DFT results

crystal, case, method, length of the newly formed Al–O bond in the product [Å]
α-cristobalite SiO2(101) with 4.9 single silanols per nm², "reaction O-H* + Al(iBu)3 → O-Al(iBu)2* + isobutane (first ligand exchange), 1.63 nm² cell", r2SCAN+rVV10, 1.75